DFT results

Calculations on an In_Ge center in SnGe2As4 (space group P-42m) (1/8 substitution) with DFT (PBEsol) (remark: doubtful) yield a substitution energy of 0.18 eV.